Simulation summary

1. Ag3Sn (No. 44), (100) facet, 4.7-Å-thick slab: HSE06 (remark: doubtful) work function 4.27 eV
2. TaWSe3Te (No. 44), neutral copper interstitial defect, pure-element reservoirs, 24-atom supercell: r2SCAN+SOC (remark: doubtful: it includes the strain energy of another functional's geometry) formation energy 0.16 eV
3. B5As3Sb2 (No. 5), (100) facet, 3.9-Å-thick slab: TM (remark: doubtful: it includes the strain energy of another functional's geometry) surface energy 1.62 J/m²
4. MnFe2Ni2 (No. 123), (110) facet, 5.2-Å-thick slab: HSE06 work function 4.23 eV
5. ZrV3Co2 (No. 42): r2SCAN mean distance from Zr to its 15 nearest neighbours 2.892 Å
6. Ta4AlSi (No. 97): WC computed band gap 0.00 eV
7. PtSi2 (No. 58), substitutional bismuth on the silicon site, 1/16 substitution: HSE06 density of states within about 0.4 eV of the Fermi level 0.234 states/eV per atom
8. hexagonal CrSi2, substitutional yttrium on the chromium site, 1/9 substitution: MS-B86bl net spin moment of the cell 0.984 μB, largest spin moment on one atom 0.228 μB
9. LaCu2P2, (10-11) film, about 12 Å thick (on the ordered crystal's own axes), with Gd for the outermost La: PBEsol density of states within about 0.2 eV of the Fermi level 0.563 states/eV per atom, spin polarisation near the Fermi level -3.35 %, largest spin moment on one atom 6.944 μB
10. ZrCo3Si2 (No. 12), neutral antisite zirconium on the cobalt sublattice (site 1 of 5), 36-atom supercell: PBEsol density of states within about 0.4 eV of the Fermi level 0.675 states/eV per atom
11. Ta5Pd (P4/mmm), neutral He interstitial, 24-atom cell, from the pure elements: HSE06 (remark: doubtful: it includes the strain energy of another functional's geometry) formation energy 3.26 eV
12. SrMnSi (No. 129), (100) facet, 3.9-Å-thick slab: LDA (remark: doubtful: it includes the strain energy of another functional's geometry) surface energy 1.33 J/m²
13. Hf4NbMoN6 (No. 38): PBEsol density of states within about 0.4 eV of the Fermi level 0.335 states/eV per atom
14. CdZn3S3Se (No. 28), neutral selenium vacancy, 32-atom supercell: vdW-DF3-opt1 computed widest gap near the Fermi level 1.831 eV, computed gap between filled and empty levels 1.831 eV
15. SrLiBiTe3 (No. 11): HSE06 formation energy -1.00 eV per atom
16. In2MnZr2S6 (C2/m): PBEsol+DMFT (remark: not the ground state) largest lasting moment of a d shell in the paramagnet 4.718 μB, largest instantaneous moment of a d shell 4.749 μB
17. SrRu2SiP (I4mm): r2SCAN+D3(BJ)-ATM density of states within about 0.2 eV of the Fermi level 0.427 states/eV per atom
18. Ca2AuGa (Fm-3m), Si substituting for Ga, 1 in 8: PBEsol substitution energy 0.10 eV
19. BaSrPt (No. 216), substitutional cobalt on the platinum site, 1/8 substitution: r2SCAN substitution energy 3.75 eV
20. CuBiO3 (No. 62), (100) facet, 6.6-Å-thick slab: HISS ionization potential 6.17 eV
21. Ta2WRu (No. 225), neutral tungsten vacancy, 32-atom supercell: r2SCAN density of states within about 0.4 eV of the Fermi level 0.367 states/eV per atom
22. MgAu4CuAl2 (No. 166), neutral oxygen interstitial defect, pure-element reservoirs, 32-atom supercell: HSE06 (remark: doubtful: it includes the strain energy of another functional's geometry) formation energy -1.74 eV
23. ZnInGa (No. 12), (001) facet, 11.9-Å-thick slab: HSE03+SOC work function 4.05 eV
24. NbSnTe3Se (No. 6): PBEsol+DMFT largest lasting moment of a d shell in the paramagnet 0.153 μB, largest instantaneous moment of a d shell 1.730 μB, mass enhancement of the quasiparticles 1.090